First-principles data

We ran r²SCAN on cleavage along the (10-10) plane of GaP (P6<sub>3</sub>mc) (hexagonal wurtzite, split between atomic layers originally 2.22 Å apart, Ga and P in both surface layers) and found that its bonds cut per unit area of the cleavage plane is 8.2 per nm² and its P-wave modulus perpendicular to the plane is 170 GPa.